* Pb2HgSeTe2 [P1]: r2SCAN meta-GGA lowest ω_opt(Γ) (< 0 if imaginary) 28.22 1/cm
* ordered In0.2Al0.8P0.8As0.2 [R3m, #160]: DFT (PBEsol) lowest ω_opt(Γ) (< 0 if imaginary) 48.05 1/cm, direction-averaged optical dielectric constant 8.979, long-wavelength index of refraction (isotropic average) 2.997, Δn (ne − no) 0.017
* Li3Cu [Fm-3m, #225]: DFT (PBEsol) lowest ω_opt(Γ) (< 0 if imaginary) 175.5 1/cm
* ScMn2Si2 [I4/mmm, #139]: MACE-MPA-0 (machine-learned potential) lowest ω_opt(Γ) (< 0 if imaginary) 154.9 1/cm
* ordered In0.5Ga0.5Sb [P-4m2, #115]: DFT (PBEsol) lowest ω_opt(Γ) (< 0 if imaginary) 34.60 1/cm
* LaAlTa2O8 [P2/m]: MACE-MPA-0 (machine-learned potential) lowest ω_opt(Γ) (< 0 if imaginary) 41.40 1/cm
* Cd4SSe2Te [R3m], on the lattice of Hg4SSe2Te: r2SCAN meta-GGA lowest ω_opt(Γ) (< 0 if imaginary) 26.20 1/cm
* SrMg5Te6 [C2/m, #12]: MACE-MPA-0 (machine-learned potential) lowest ω_opt(Γ) (< 0 if imaginary) 48.56 1/cm
* Al3Co2 [P-3m1, #164]: DFT (PBEsol) lowest ω_opt(Γ) (< 0 if imaginary) 203.6 1/cm
* Rb2TeCl2Br4 [I4/m, #87]: vdW-DF-C09 lowest ω_opt(Γ) (< 0 if imaginary) -27.85 1/cm
* zinc-blende Si0.5Ge0.5, +2.4% [001] uniaxial strain: HSE06 hybrid DFT lowest ω_opt(Γ) (< 0 if imaginary) 416.4 1/cm
* monoclinic gallium(III) sulfide, at a pressure of 4 GPa: DFT (PBEsol) lowest ω_opt(Γ) (< 0 if imaginary) 66.37 1/cm, direction-averaged optical dielectric constant 6.846, long-wavelength index of refraction (isotropic average) 2.616; vs experimental value: Ga2S3 (γ, F-43m) at ambient pressure: electronic permittivity = 5.8 (298 K, infrared reflectivity)